the study of adsorption in HSE06+D4 (starting from r²SCAN's structures) gives the (301) surface plane of NiIr₈ (space group I4/mmm, No. 139) an energy of adsorption of hydrogen from D4-corrected HSE06 of -0.79 eV, an adsorption energy E_ads of CO calculated using HSE06 with the D4 dispersion correction of -2.55 eV and a ΔΔE_ads(H − CO) with the D4-corrected HSE06 hybrid functional of 1.75 eV.